sodium actinium oxide Na3AcO3 in Pm-3m, cubic by r²SCAN -> magnetic moment per atom 0.00 μ_B/atom
CaCe2PbN in P4/mmm by r²SCAN -> magnetic moment per atom 0.50 μ_B/atom
lithium palladium oxide Li4Pd5O12 in C2/c, monoclinic by r²SCAN -> magnetic moment per atom 0.00 μ_B/atom
potassium hexachlorohafnate(IV) in I4/m, tetragonal by r2SCAN+rVV10 -> magnetic moment per atom 0.00 μ_B/atom
LiCu3Br3Cl in R3m by r2SCAN+rVV10 -> magnetic moment per atom 0.00 μ_B/atom
barium osmium hydride Ba2OsH6 in P-3m1, trigonal by PBE -> magnetic moment per atom 0.00 μ_B/atom
La3Ru4Cu2Ga9 in Cmmm by r²SCAN -> magnetic moment per atom 0.00 μ_B/atom
calcium hexafluoroplatinate(IV) in R-3, rhombohedral by PBE -> magnetic moment per atom 0.00 μ_B/atom
RbCu2VS4 in Ama2 by PBE -> magnetic moment per atom 0.00 μ_B/atom
cesium manganese fluoride CsMnF4 in Pbam, orthorhombic by r2SCAN+U+rVV10 (remark: the magnetic order is undecided) -> magnetic moment per atom 0.67 μ_B/atom
strontium beryllium germanide SrBeGe in P4/nmm, tetragonal by r²SCAN -> magnetic moment per atom 0.00 μ_B/atom
lanthanum scandium sulfide LaSc3S6 in C2/m, monoclinic by r²SCAN -> magnetic moment per atom 0.00 μ_B/atom